According to DD-PBE0 on HSE06 geometries, a pair made of a substitutional Ag impurity at the Zn site and a substitutional N impurity at the O site (Ag(Zn)–N(O)) in zinc oxide (ZnO) (charge +3, spin 1/2, about Cs symmetry, nucleus: Zn with 3 O at 1.89 to 1.90 Å, 2.55 Å from the atom with the most spin) (remark: the isotropic part lacks core polarization) has an a_iso(⁶⁷Zn) of -2.17 MHz and an axial component (A∥ − A_iso)/2 of the ⁶⁷Zn hyperfine tensor of 0.54 MHz.